Crystal  System  Functional  Remark  Result
RuSi growth by thermal ALD on CsCl-type RuSi(110) with Ru/Si termination (RuH2(PF3)4 pulsed first, SiH3CH3 second)  doses: 10 Pa for 2 s then 100 Pa for 10 s, with 5 s purges  a mean-field microkinetic model on rev-vdW-DF2 (worse than guessing on published processes)  this model missed its lab check; growth from the precursor alone may be false; saturation is unsure, as dense layers rebuild the surface; no growth of RuSi, with solid C favoured; that may be false, as this functional puts deposition too far uphill; not yet steady  net Ru growth per cycle at 100 °C 0.0068 atoms/nm²; net Si growth per cycle at 100 °C 0.015 atoms/nm²
two-step (AB) thermal ALD of Ru on single-crystal Ru(0001), A = RuOF4, B = HCHO  doses: 10 Pa for 2 s then 100 Pa for 10 s, with 5 s purges  a mean-field microkinetic model on optB88-vdW//rev-vdW-DF2 (worse than guessing on published processes)  this model missed its lab check; depends on steps whose barriers are unknown; no growth of Ru, with solid RuO2 favoured; that may be false, as this functional puts deposition too far uphill; a gap in growth may be false, as a full layer can jam in the model  net Ru growth per cycle at 200 °C 0.00 atoms/nm²; net Ru growth per cycle at 300 °C 0.00 atoms/nm²